Crystal, Space group, Method, Theoretical band-gap energy (incl. SOC) [eV]
monoclinic Rh4Ir2Pt3, "C2/m, monoclinic", DFT-r2SCAN, 0.00